Simulation summary

RPBE gives Ru substituting for Al at the Σ5 (310)[001] symmetric tilt grain boundary in L1_2-Al$_3$Sc (1 solute atom per 1.06 nm²) (remark: not checked against measurements) a segregation energy from a substitutional site in bulk Al3Sc (negative if bound) (most stable site) of -1.41 eV.